Simulation summary

ordered PdTe$_{1.25}$S$_{0.75}$ (space group R3)
functional: DFT (PBE)
remark: doubtful: the cell and its end members may not have kept one structure
enthalpy of mixing ΔH$_{mix}$ from the Pa-3 end members PdTe$_{2}$ and PdS$_{2}$: 46.01 meV/atom

AgCu (space group P4/nmm), (110) surface plane, 4.0 Å film
functional: r2SCAN meta-GGA
surface energy γ: 1.24 J m⁻²

Na3As-type Na$_{3}$P, (0001) surface plane, 13.2 Å film
functional: DFT (PBE)
ionisation energy: 2.65 eV

TaW$_{2}$ (space group P-3m1)
functional: vdW-DF-cx
electronic DOS in a window of about ±0.4 eV centered on the Fermi energy: 0.465 states/eV per atom

ordered CdSe$_{0.75}$S$_{0.25}$ (space group P-43m)
functional: HSE06@PBE
calculated largest E$_{g}$ near the Fermi energy: 1.497 eV
calculated E$_{LUMO}$ − E$_{HOMO}$: 1.497 eV

As$_{3}$BIn$_{2}$ (space group Cm)
functional: PET-OMAD-S (machine-learned potential)
average volume per atom: 22.5 Å³/atom

Li$_{3}$Mg$_{2}$ (space group P-1), Li$_\text{Mg}^{×}$ center, 35-atom cell, Li-rich
functional: PET-OMat-S (machine-learned potential)
E$_{form}$: -0.07 eV

VN (space group P63/mmc), (11-20) surface, 4.1 Å film
functional: PET-MAD-S 1.6 (machine-learned potential)
surface energy γ: 3.16 J m⁻²